DFT results

isolated Co_ad on Cu(111) (biaxial tension, ε = 1.5%) by transition-state theory on RPBE with r²SCAN+rVV10's prefactor (remark: not checked against measurements; only a scale, as the barrier is under 3 kT) => rate per path of hopping in the easiest direction (25 °C) 3.5e+11 s⁻¹, rate per path of hopping in the easiest direction (100 °C) 5e+11 s⁻¹, rate per path of hopping in the easiest direction (250 °C) 7.6e+11 s⁻¹, rate per path of hopping in the easiest direction (400 °C) 9.6e+11 s⁻¹